Calculated properties

Within DFT-LDA, rock-salt MgO with 1 Be for Mg in 16 formula units ((001) film at +1% biaxial strain, space group Cm, pseudocubic axes a ≤ b) (remark: not checked against measurements; includes local shifts around the defects) is found to have a mean polar displacement of Mg along a of 0.018 Å, a mean polar displacement of Mg along b of 0.018 Å, a mean polar displacement of Mg along c of 0.015 Å and an ionic polarization from formal charges of 11.2 μC/cm².

Within r2SCAN+rVV10, a (110)-oriented rock-salt MgO/BeO superlattice (5 and 1 cation planes in turn, stress-free, space group Pm, pseudocubic axes a ≤ b) (remark: not checked against measurements) is found to have a mean polar displacement of Mg along a of 0.017 Å, a mean polar displacement of Mg along b of 0.017 Å, a mean polar displacement of Mg along c of 0.074 Å and an ionic polarization from formal charges of 35.2 μC/cm².

Within DFT-LDA, rocksalt MgO with 4 Mg replaced by Sr in a supercell of 16 formula units (a single stress-free quasirandom cell with Cm symmetry, pseudocubic lattice constants a ≤ b ≤ c) (remark: not checked against measurements; includes local shifts around the defects) is found to have a mean polar displacement of Mg along a of 0.005 Å, a mean polar displacement of Mg along b of 0.005 Å and a mean polar displacement of Mg along c of 0.042 Å.

rocksalt MgO with 2 Mg replaced by Be in a supercell of 16 formula units (lowest arrangement found, stress-free, space group Cc, pseudocubic axes a ≤ b ≤ c) was studied in GGA-PBEsol (remark: not checked against measurements; includes local shifts around the defects), where its mean polar displacement of Mg along a equals 0.034 Å, its mean polar displacement of Mg along b equals 0.000 Å, its mean polar displacement of Mg along c equals 0.040 Å and its ionic polarization from formal charges equals 19.5 μC/cm².